Simulation summary

r2SCAN gives Zr-doped Rh Σ5 (210)[001] symmetric tilt grain boundary (fcc) (on the most open Rh site of the GB, 1 solute/0.81 nm²) (remark: this method missed its lab check) a segregation energy from substitutional solution in bulk rhodium (negative when the solute is bound) of -0.62 eV.